Q: What does DD-r²SCAN give for a Pb-for-Ga substitution in alpha-GaN (total magnetic moment 0 μB for q = +1 and 1 μB for q = 0)?
A: The mass-weighted displacement ΔQ between the charge states (+1/0) is 1.13 amu^½ Å and the largest displacement of an atom between the charge states (+1/0) is 0.14 Å.

Task: estimate the DD-PBE0 on HSE06 geometries result for a pair made of a Mg-for-Si substitution and an O-for-N substitution in β-Si3N4 (charge +1, spin 1, on the N site with 3 Si at a mean 1.74 Å, about C1 symmetry, nucleus: Si with 4 N at 1.71 to 1.74 Å, 1.74 Å from the atom with the most spin) (remark: the isotropic part lacks core polarization).
Answer: isotropic ²⁹Si hyperfine coupling a 14.2 MHz and axial ²⁹Si hyperfine coupling b (A∥ = a + 2b) -0.18 MHz

Q: What does r2SCAN give for an O atom (neighbours Ga at 1.85 Å (which has 4 O), In at 2.06 Å (5 O), In at 2.14 Å (6 O)) in InGaZnO4 quenched into the amorphous state at 270 K ps⁻¹ (pristine, quenched model 5) (remark: not checked against measurements; a learned potential made the glass)?
A: The initial-state O 1s binding-energy shift (relative to its element's mean in the defect-free film) is -0.04 eV.

Task: estimate the PBEsol on rescaled r²SCAN geometries result for C trapped at a vacancy of Al in Ni2Al3 in P-3m1 (the lowest of the inequivalent Al sites, C next to 4 Ni and 1 Al, including the vacancy's formation, C taken from CH4 with release of H2, removed Al referred to the pure element) (remark: not checked against measurements).
Answer: solution energy (without zero-point energy) 5.61 eV and solution energy (with zero-point energy from r2SCAN) 5.01 eV

Q: What does rev-vdW-DF2 give for CCH2CH2C adsorbed on Ir(211)?
A: The net Bader charge on the adsorbate is -0.43 e, the work function change on adsorption (one adsorbate per 1.09 nm²) is -0.55 eV and the highest harmonic wavenumber of the adsorbate is 2962 cm-1.

Q: What does r²SCAN molecular dynamics give for a knocked-on silicon atom in Si in No. 227 (PKA coordinated by 4 Si, 144-atom supercell, 0 K, recoil direction [0.83 -0.98 -1], 5° from the direction to a bonded neighbor, impact parameter 0.2 Å with the Si atom 2.4 Å ahead)?
A: The farthest excursion of the struck atom (after a recoil of 6.91 eV) is 0.75 Å, the farthest excursion of the struck atom (after a recoil of 8.29 eV) is 0.80 Å, the farthest excursion of the struck atom (after a recoil of 9.95 eV) is 0.85 Å, the farthest excursion of the struck atom (after a recoil of 11.9 eV) is 0.91 Å, the farthest excursion of the struck atom (after a recoil of 13.1 eV) is 0.94 Å and the farthest excursion of the struck atom (after a recoil of 14.3 eV) is 0.97 Å.

Task: estimate the HSE06 on r²SCAN geometries result for an O atom (bonded to 2 In, 1 Ga and 1 Zn; 2.79 Å from the defect) at an O vacancy holding one H (charge -1; as H on metal; the missing O was bonded to 1 Ga and 2 Zn; nearest metals In at 1.6 Å, In at 1.8 Å, Zn at 1.9 Å, Zn at 3.5 Å and In at 3.6 Å) in amorphous indium gallium zinc oxide with an atomic ratio of In:Ga:Zn = 5:1:3 (remark: such values missed their lab check; a learned potential made the glass; it may ionize in a larger cell; metals trap two of the electrons, and in HSE06 such forms are almost never as stable as charge +1).
Answer: quadrupole coupling C_Q of ¹⁷O 3.57 MHz

Task: estimate the HSE06 on r²SCAN+rVV10 geometries result for a freestanding (001)-oriented HfO2 thin film 6 cation layers thick, cut from the ferroelectric orthorhombic Pca2_1 phase ([001] polar axis, 1×2 in-plane supercell, 1 extra O²⁻ on the positive surface and 1 missing from the negative surface per 52 Å²) (remark: this method missed its lab check; the k-mesh can miss a band edge).
Answer: ionisation energy (from the bulk band edge, polarization's positive face) 8.42 eV and ionisation energy (from the bulk band edge, polarization's negative face) 8.91 eV